Ba2Ag4Bi3Sb (P-4m2), neutral Ag vacancy (site 3 of 3), 30-atom cell, from the pure elements by HSE06 (remark: doubtful: it includes the strain energy of another functional's geometry) => formation energy 0.37 eV
VCu2 (I4/mmm) by PET-OMat-S (machine-learned potential) => bulk modulus 155 GPa